Simulation summary

formula & symmetry & system & method & remark & result \\
\hline
Ba2N & R-3m & (10-11) surface, 6.7 Å film & LDA & - & DOS within ~0.2 eV of EF 0.538 states/eV per atom \\
4Hb-tantalum(IV) selenide & P63/mmc & Si replacing Se (site 1 of 2), 1 in 24 & HSE12s & - & DOS within ~0.4 eV of EF 0.445 states/eV per atom \\
L21 AlNbRu2 & - & Ca replacing Nb, 1 in 8 & AM05 & doubtful: it includes the strain energy of another functional's geometry & substitution energy E_sub 3.09 eV \\
Al5Rh4Ti & P4/mmm & neutral vacant Al site (site 2 of 3), 40-atom cell & r²SCAN & - & average outward breathing displacement of the defect's nearest neighbours -0.003 Å; largest atomic shift in the host crystal 0.075 Å \\
CoInSn & P4/mbm & - & GGA-PBEsol & - & DOS within ~0.4 eV of EF 0.744 states/eV per atom \\
Ag2Si2Y & I4/mmm & Sr replacing Y, 1 in 5 & MS1 & doubtful: it includes the strain energy of another functional's geometry & substitution energy E_sub 0.78 eV \\
Hf5Se4 & I4/m & neutral vacant Hf site (12-fold site), 27-atom cell, Hf-rich & HSE06 & doubtful: it includes the strain energy of another functional's geometry & formation energy E_f 1.35 eV \\
Sc2Pd3Al & P-3m1 & Cd substituting for Al, 1 in 8 & HSE06 & - & DOS within ~0.4 eV of EF 0.432 states/eV per atom \\
AsBaMn2P & I4mm & (100) surface, 7.6 Å film & r²SCAN & - & DOS within ~0.2 eV of EF 0.484 states/eV per atom; spin polarization near EF -0.37 %; maximum spin magnetic moment on a single atom 3.223 Bohr magnetons \\
ZnN6 & C2 & Mg substituting for Zn, 1 in 6 & r2SCAN+D3(BJ)-ATM & - & substitution energy E_sub -2.19 eV \\
beta-KP2SbSe6 & - & neutral vacant P site (site 2 of 2), 40-atom cell, from the pure elements & LDA & doubtful: it includes the strain energy of another functional's geometry & formation energy E_f 1.79 eV \\
Ga6PAs5 & P-4m2 & neutral P-on-As antisite (site 2 of 3), 24-atom cell, from the pure elements & SCAN & doubtful: it includes the strain energy of another functional's geometry & formation energy E_f -0.11 eV \\
CaGa2Pt & - & film with its surfaces parallel to the (010) planes, about 10 Å thick, with Sr for the outermost Ca & GGA-PBEsol & - & mean nearest-neighbor separation 2.682 Å; vertical distance between the top and bottom atoms 8.981 Å; distance from a substituent to the closest unsubstituted atom of the slab 3.174 Å \\
AgRbS3 & - & film with its surfaces parallel to the (001) planes, about 10 Å thick (on the ordered crystal's own axes), with Te for the outermost S & vdW-DF2 & - & E_vac − E_VBM 5.12 eV \\
Au6Ag2Zn3 & C2/m & (100) surface, 9.2 Å film & HSE06 & doubtful & DOS within ~0.2 eV of EF 0.299 states/eV per atom \\
ordered Mg0.5Zn0.5Pd & I4/mmm & neutral vacant Zn site, 32-atom cell & r²SCAN & - & DOS within ~0.4 eV of EF 0.241 states/eV per atom \\